monoclinic PbFe<sub>2</sub>(AsO<sub>4</sub>)<sub>2</sub>(OH)<sub>2</sub> (space group C2/m)
functional: DFT (r2SCAN)
shear modulus: 46 GPa
Young's modulus: 119 GPa

tetragonal TiCrGe (space group I4/mmm)
functional: DFT (r2SCAN)
shear modulus: 75 GPa
Young's modulus: 186 GPa

hexagonal YbOs<sub>2</sub> (space group P6<sub>3</sub>/mmc)
functional: DFT (r2SCAN)
shear modulus: 53 GPa
Young's modulus: 148 GPa

tetragonal CaBeF<sub>4</sub> (space group I4<sub>1</sub>/a)
functional: DFT (r2SCAN)
shear modulus: 46 GPa
Young's modulus: 118 GPa

rhombohedral Dy<sub>2</sub>PtAu<sub>3</sub>In<sub>2</sub> (space group R3m)
functional: DFT-PBE
shear modulus: 18.3 GPa
Young's modulus: 52 GPa

orthorhombic ScNiAl (space group Imma)
functional: DFT (r2SCAN)
shear modulus: 73 GPa
Young's modulus: 183 GPa

monoclinic MgMnP<sub>2</sub>S<sub>6</sub> (space group C2)
functional: r2SCAN+rVV10
shear modulus: 20 GPa
Young's modulus: 49 GPa

monoclinic SiO<sub>2</sub> (space group Cc)
functional: DFT (r2SCAN)
shear modulus: 24 GPa
Young's modulus: 52 GPa
measured: SiO2 (amorphous): Young's modulus = 70 GPa (293 K); SiO2 (amorphous, silica glass): shear modulus = 31.2 GPa

tetragonal TaPd (space group P4/nmm)
functional: DFT-PBE
shear modulus: 69.7 GPa
Young's modulus: 188 GPa

tetragonal Rh<sub>2</sub>VGe (space group I4/mmm)
functional: DFT (r2SCAN)
shear modulus: 87 GPa
Young's modulus: 230 GPa

Mg2Ni2In (space group P4/mbm)
functional: DFT (r2SCAN)
shear modulus: 30 GPa
Young's modulus: 81 GPa

RbK3Pd2C4 (space group P3m1, no. 156)
functional: r2SCAN+rVV10
shear modulus: 16 GPa
Young's modulus: 42 GPa

tetragonal RuRh<sub>2</sub>AgZn<sub>4</sub> (space group I4/mmm)
functional: DFT (r2SCAN)
shear modulus: 67.4 GPa
Young's modulus: 179 GPa

orthorhombic TiPtSi (space group Pnma), nonmagnetic calculation
functional: DFT (r2SCAN)
shear modulus: 105 GPa
Young's modulus: 269 GPa

tetragonal SmCrO<sub>4</sub> (space group I4<sub>1</sub>/amd)
functional: DFT-PBE
shear modulus: 40.8 GPa
Young's modulus: 110 GPa

trigonal CoU<sub>2</sub>O<sub>6</sub> (space group P321)
functional: r2SCAN+U
shear modulus: 57 GPa
Young's modulus: 153 GPa